DFT results

## Ca$_{3}$Pb [Pm$\bar{3}$m], (221) facet
GGA-PBE results
surface energy: 0.59 J/m2

## NaNbO$_{2}$ [P6$_{3}$/mmc], (10$\bar{1}$0) facet
r²SCAN results
surface energy: 1.62 J/m2

## ZrGa$_{2}$ [P4/nmm], (110) facet
r²SCAN results
surface energy: 1.21 J/m2

## ScZr$_{2}$W$_{6}$ [P$\bar{3}$m1], (0001) facet, differently terminated
r²SCAN results
surface energy: 2.67 J/m2

## CsBO2 [Cmc21], (130) surface
r2SCAN+rVV10 results
surface energy: 0.38 J/m2

## ScZr$_{2}$Po$_{4}$Te$_{2}$ [P2/m], (001) facet
r2SCAN+rVV10 results
surface energy: 0.18 J/m2

## Cs$_{4}$LiSiO$_{4}$ [P$\bar{1}$], (1$\bar{1}$0) facet
GGA-PBE results
surface energy: 0.05 J/m2

## OsAl$_{12}$ [Im$\bar{3}$], (211) facet
r²SCAN results
surface energy: 1.19 J/m2

## Zr2PdH2 [I4/mmm], (101) surface
GGA-PBE results
surface energy: 1.60 J/m2